DFT results

Within DFT-r2SCAN, the (110) surface of hafnium vanadium tungsten nitride HfV2WN2 (P4mm) (4.3 Å thin film) is found to have a work function of 3.75 eV.
The (001) surface of barium tin copper selenide BaSnCuSe3 (P21/m) (8.6 Å thin film) was studied in MACE-MPA-0 (machine-learned potential) (remark: doubtful: the cells may differ in a second way, such as a distortion that only some of them made, so their differences needn't come from the stated change), where its surface energy equals 0.25 J/m².
Within DFT-HSE06, the (11-20) surface of intermetallic MgYPt4Al2 (R-3m) (8.6 Å thin film) is found to have a work function of 4.39 eV.
S substituting for Te (S(Te)) in chromium palladium telluride CrPd5Te (P4/mmm) (on 1 of 4 sublattice sites) was studied in PBEsol+DMFT (remark: not the ground state), where its largest lasting moment of a d shell in the paramagnet equals 4.518 μB and its largest instantaneous moment of a d shell equals 4.581 μB.
The (010) surface of Sr5SnSe6 (C2/m) (19.6 Å film) was studied in TM, where its ionization energy equals 3.55 eV.
Within BEEF-vdW, the (100) surface of Nb8Ni (I4/mmm) (4.8 Å film) is found to have a calculated band gap of 0.00 eV.
intermetallic Mg3AuAg2 (P4/mmm) was studied in PET-OMAD-S (machine-learned potential), where its shear modulus (Hill average) equals 29.00 GPa, its Young's modulus (Hill average) equals 76.73 GPa, its elastic constant C11 equals 87.85 GPa, its elastic constant C12 equals 65.60 GPa, its elastic constant C13 equals 64.07 GPa and its elastic constant C33 equals 87.62 GPa.
Ga substituting for B (Ga(B)) in yttrium boride YB (R-3m) (on 1 of 14 sublattice sites) was studied in DFT-r2SCAN, where its substitution energy equals 0.60 eV.